GGA-PBEsol gives rutile TiO2 with 1 Dy for Ti and 1 F for O in 16 formula units (lowest arrangement found, stress-free, space group Cm, the ideal rutile cell's axes a ≤ b) (remark: the same calculation in r2SCAN+rVV10 missed its lab check; the rutile cell can't hold a distortion that may lower it; the cell is polar, so this may be a frozen ferroelectric's response; undoped rutile TiO2 comes out much too soft) an ω_soft (E ∥ a) of 61 cm⁻¹, a soft-mode frequency along the b axis of 61 cm⁻¹, a soft-mode frequency ωs in the c direction of 54 cm⁻¹, a soft-mode share of the a-axis lattice permittivity of 0.53, a soft-mode fraction of the ionic dielectric tensor component ε_ion,bb of 0.56 and a soft-mode fraction of the ionic dielectric tensor component ε_ion,cc of 0.54.
transition-state theory on HSE06-D3(BJ)//r2SCAN+rVV10 with a CCSD(T) cluster correction predicts that the etch step (*Si)3SiBr + MeOH(g) → (*Si)3Si(OCH3) + HBr(g) (MeOH replacing Br) on Si(111), with one Br on each top Si atom (1.15 nm² cell) (remark: r2SCAN+rVV10 missed its lab check on barriers) has a log10 of the elementary-step rate per free surface site in s⁻¹ from the gas at p = 1 Torr and T = 25 °C of -41.4, a log10 of the elementary-step rate per free surface site in s⁻¹ from the gas at p = 1 Torr and T = 250 °C of -23.7, a log10 of the elementary-step rate per free surface site in s⁻¹ from the gas at p = 1 Torr and T = 600 °C of -14.2, a log₁₀ of the surface reaction rate constant k (s⁻¹) from the adsorbed state at 25 °C of -34.9 and a log₁₀ of the surface reaction rate constant k (s⁻¹) from the adsorbed state at 250 °C of -16.1.
RPBE ΔSCF on r2SCAN+rVV10 geometries gives a C atom (bonded to 3 H and C; one of 8 alike) of intact adsorbed Hf(OiPr)4 on adsorbate-free Ru (0001) facet (coverage 0.63 per nm²) (remark: not checked against measurements) a core-level C 1s binding-energy shift (relative to C bonded to 3 H and C in gaseous Hf(OiPr)4, after adding the adsorbate-free surface's work function) of -0.76 eV.
LAK on r2SCAN geometries predicts that an O atom (bonded to 2 Ga and 1 Zn at 1.81 to 2.04 Å) in amorphous In-Ga-Zn-O (In:Ga:Zn = 1:3:6) (defect-free, quenched sample 7) (remark: such values missed their lab check; a learned potential made the glass; the sign means little, as η is near 1) has a C_Q (e²qQ/h) of ¹⁷O of 4.07 MHz.
CCSD(T)//ωB97X-D3(BJ) gives the vapor-phase ligand metathesis of WBr5 with SiH(CH3)3 giving WHBr4 and SiBr(CH3)3 (remark: not checked against measurements; strong spin-orbit coupling is left out) a ΔH_rxn at 298 K of -30.8 kJ/mol.
rev-vdW-DF2 predicts that the band of the C-C stretch of CH bonded to two C and Hf (the higher in wavenumber of 2 such; 2 modes per cell) at the reacting site before the step O-Hf(C5H5)(OH)2* + H2O → O-Hf(OH)3* + CpH (earlier: HfCp(NMe2)3 binds at O-H and loses NMe2 as HNMe2, then H2O replaces the grafted group's NMe2 with OH, releasing HNMe2 (twice)) on α-cristobalite SiO2(101) with 4.9 single silanols per nm² (1.6 nm² cell) has a mean length of the bonds involved in the stretch of 1.422 Å.
r2SCAN ΔSCF predicts that B on N's site next to Si on B's site in h-BN (P63/mmc) (at the measured lattice, charge +1, atom: B with 2 B at 1.57 Å and 1 Si at 1.85 Å, part of the defect) (remark: such values missed their lab check, which had only other elements) has an initial-state contribution to the B 1s core-level shift relative to the perfect crystal of -1.63 eV.
HSE gives a Ge-for-Cd substitution in cubic CdTe (net spin 0 μB at charge +2 and 1 μB at charge +1) an offset ΔQ of the potential energy curve minima for charge states +2 and +1 of 4.03 amu^½ Å and a peak atomic displacement for the +2/+1 charge-state pair of 0.14 Å.
r2SCAN ΔSCF gives an In atom (with a share of the trapped electrons; neighbours O at 2.12, 2.17, 2.27 and 2.31 Å; nearest metal Zn at 2.85 Å; 1.68 Å from the defect) at an O vacancy (charge 0; the missing O was bonded to 1 In and 3 Zn; nearest metals In at 1.7 Å, Zn at 1.8 Å, Zn at 2.1 Å, Zn at 2.5 Å and In at 3.3 Å) in amorphous In-Zn-O with In:Zn = 1:3 (remark: not checked against measurements; a learned potential made the glass; it may ionize in a larger cell) an In 3d core-level binding energy shift relative to the In average in the defect-free film of -0.82 eV.
B3LYP-D4/C-PCM gives the first intermediate in the aqueous cleavage of the Si-N bond of Si(OSiH3)2(NH2)-NHSiH3 (a cluster model of silicon oxynitride) by HO2⁻ (keeping its O-O bond) (3 further explicit waters, etchant at 1 mol/L, associative path; at this point: adduct) a Si–N distance to the leaving group of 1.735 Å.
r2SCAN with HSE06 band edges predicts that an Al-for-Mg substitution in ordered Mg0.5Zn0.5O (#26) (an ordered alloy, in the growth that favours it most, with chemical potentials relative to the elements of -3.57 eV for Al and -2.66 eV for Mg) (remark: the host itself is unstable; the chemical potentials are unsure; not checked against measurements) has an energy of formation for net charge +1 with the electron chemical potential at the VBM of -3.09 eV and a defect formation energy at mid-gap of -1.16 eV.
PBEsol at r2SCAN's lattice predicts that an As antisite on the Ga site complexed with a N-for-As substitution in zinc-blende GaAs (charge 0, C3v symmetry, local vibrational mode: the 2nd highest of 2) (remark: may lie within the host's longitudinal optical band) has a harmonic vibrational frequency (64-site supercell, single k-point) of 292 cm⁻¹.
optB88-vdW//rev-vdW-DF2 gives the surface reaction CHCHCCHCH(a) → CHCHCCHC(a) + H(a) on the Si termination of HfSi(210) (unit cell axes b < c < a) (remark: not checked against measurements) a reaction energy at infinite separation of the adsorbed species of 0.18 eV.
RPBE//rev-vdW-DF2 gives the reaction POF3* → PF2O* + F* on Rh(100) (remark: not checked against measurements) a reaction energy at infinite separation of the adsorbed species of -0.76 eV.
rev-vdW-DF2//r2SCAN+rVV10 gives the reaction AsH3(g) + Cl* → AsH2* + HCl(g) (exchange with a surface group; the two bonds swap partners) at a surface Ge atom on chlorine-terminated Ge(001)-2×1 surface (2.56 nm² cell) (remark: not checked against measurements; a higher saddle may lie on the way; the saddle covers only a later part of the step) an Ea (relative to the adsorbed state) of 0.62 eV, an ETS relative to separated reactants of 0.49 eV and a ΔE‡_overall, largest rise from any state to a subsequent one, desorption step included of 0.62 eV.
PBE0-D3(BJ)/SMD//B3LYP-D4 predicts that H3PO4-aided B-N bond scission by H2O in B(NH2)(OH)-NHB(NH2)2 (cluster representing boron nitride), aqueous phase (3 further explicit waters, etchant at 1 mol/L, associative path) (remark: this method missed its lab check; probably overstates the barrier, as another protonated group would leave first) has a Gibbs free energy barrier at 25 °C (largest rise from the reactants or any preceding minimum) of 32.2 kJ/mol and a log10 of the Eyring rate constant per bond (s⁻¹) at 25 °C and 1 M etchant of 7.2.